Calculated properties

Compound  Symmetry  Case  Theory  Result
V4Cr3(010) surface  Cm  thickness t = 5.8 Å  r²SCAN  average nearest-neighbor distance 2.309 angstrom; z_max − z_min of the slab's atomic positions 4.424 angstrom; shortest nearest-neighbor distance 2.184 angstrom
Mg4Pd2Ag3  P-3m1  (10-10) surface, 7.8 Å film  r²SCAN  average nearest-neighbor distance 2.695 angstrom; z_max − z_min of the slab's atomic positions 6.526 angstrom; shortest nearest-neighbor distance 2.571 angstrom
CaIn2Ge2(11-20) surface  P-3m1  thickness t = 6.6 Å  r²SCAN  average nearest-neighbor distance 2.802 angstrom; z_max − z_min of the slab's atomic positions 5.036 angstrom; shortest nearest-neighbor distance 2.728 angstrom
ZrSSe  Pmn21  sheet, 5 layers  HSE06+D3  average nearest-neighbor distance 2.591 angstrom
VNi2Zn(110) surface  P4/mmm  thickness t = 7.2 Å  r²SCAN  average nearest-neighbor distance 2.454 angstrom; z_max − z_min of the slab's atomic positions 5.792 angstrom; shortest nearest-neighbor distance 2.423 angstrom
CrSeI  P21/m  freestanding sheet, 2L  r2SCAN+rVV10  average nearest-neighbor distance 2.581 angstrom; z_max − z_min of the atomic positions 9.784 angstrom; mean interlayer spacing ⟨d⟩ 6.523 angstrom
Pt4Cu5(100) surface  I4/mmm  thickness t = 15.8 Å  r²SCAN  average nearest-neighbor distance 2.546 angstrom; z_max − z_min of the slab's atomic positions 14.47 angstrom; shortest nearest-neighbor distance 2.466 angstrom
Cd2SeTe  P4/nmm  (100) surface, 4.2 Å film  r²SCAN  average nearest-neighbor distance 2.687 angstrom; z_max − z_min of the slab's atomic positions 2.814 angstrom; shortest nearest-neighbor distance 2.603 angstrom
RhCo(001) surface  C2/m  thickness t = 12.9 Å  PBEsol  average nearest-neighbor distance 2.497 angstrom; z_max − z_min of the slab's atomic positions 11.66 angstrom; shortest nearest-neighbor distance 2.455 angstrom
BeHgS2(11-20) surface  R3m  thickness t = 3.7 Å  HSE06  average nearest-neighbor distance 2.126 angstrom; z_max − z_min of the slab's atomic positions 2.532 angstrom; shortest nearest-neighbor distance 2.006 angstrom
InGa3BP5(11-20) surface  R3m  thickness t = 5.7 Å  HSE06  average nearest-neighbor distance 2.224 angstrom; z_max − z_min of the slab's atomic positions 4.708 angstrom; shortest nearest-neighbor distance 1.795 angstrom
MgScAu2  -  (110)-oriented slab, thickness of about 9 Å, with substitution of the outermost Au by Ag  PBEsol  average nearest-neighbor distance 2.806 angstrom; z_max − z_min of the atomic positions 7.048 angstrom; substituent–host nearest-neighbor distance in the film 2.830 angstrom
Mg2ZnS2Se(110) surface  Cmc21  thickness t = 12.0 Å  HSE06  average nearest-neighbor distance 2.372 angstrom; z_max − z_min of the slab's atomic positions 10.47 angstrom; shortest nearest-neighbor distance 2.255 angstrom
MoCoNi2Si5(100) surface  Imm2  thickness t = 5.7 Å  r²SCAN  average nearest-neighbor distance 2.305 angstrom; z_max − z_min of the slab's atomic positions 3.953 angstrom; shortest nearest-neighbor distance 2.252 angstrom
ordered GeS0.25Se0.75  P21/m  freestanding sheet, 2L  rVV10  average nearest-neighbor distance 2.552 angstrom; z_max − z_min of the atomic positions 8.206 angstrom; mean interlayer spacing ⟨d⟩ 5.537 angstrom
KAuC2(110) surface  P4/mmm  thickness t = 12.0 Å  HSE06  average nearest-neighbor distance 1.885 angstrom; z_max − z_min of the slab's atomic positions 9.195 angstrom; shortest nearest-neighbor distance 1.235 angstrom
Ba2CdB2O6(100) surface  C2/m  thickness t = 8.5 Å  HSE06  average nearest-neighbor distance 1.706 angstrom; z_max − z_min of the slab's atomic positions 8.004 angstrom; shortest nearest-neighbor distance 1.340 angstrom
beta-NaFeO2-type LiInS2(100) surface  -  thickness t = 10.3 Å  HSE06  average nearest-neighbor distance 2.379 angstrom; z_max − z_min of the slab's atomic positions 8.501 angstrom; shortest nearest-neighbor distance 2.296 angstrom
CaLaNiCu(110) surface  Amm2  thickness t = 5.7 Å  r²SCAN  average nearest-neighbor distance 2.544 angstrom; z_max − z_min of the slab's atomic positions 5.392 angstrom; shortest nearest-neighbor distance 2.335 angstrom
Ti4GaAlN2(11-20) surface  P-6m2  thickness t = 5.9 Å  r²SCAN  average nearest-neighbor distance 2.159 angstrom; z_max − z_min of the slab's atomic positions 4.449 angstrom; shortest nearest-neighbor distance 1.930 angstrom
scheelite ScVO4(101) surface  -  thickness t = 13.2 Å  HSE06  average nearest-neighbor distance 1.767 angstrom; z_max − z_min of the slab's atomic positions 12.58 angstrom; shortest nearest-neighbor distance 1.648 angstrom
ThCuPO  P4/nmm  (100) surface, 7.7 Å film  r²SCAN  average nearest-neighbor distance 2.272 angstrom; z_max − z_min of the slab's atomic positions 6.014 angstrom; shortest nearest-neighbor distance 2.231 angstrom
Y2PtTe(11-20) surface  R3m  thickness t = 8.3 Å  r²SCAN  average nearest-neighbor distance 2.815 angstrom; z_max − z_min of the slab's atomic positions 6.703 angstrom; shortest nearest-neighbor distance 2.695 angstrom
bcc Fe  Im-3m  (110) surface, 9.9 Å film  PBEsol  average nearest-neighbor distance 2.406 angstrom; z_max − z_min of the slab's atomic positions 7.859 angstrom; shortest nearest-neighbor distance 2.405 angstrom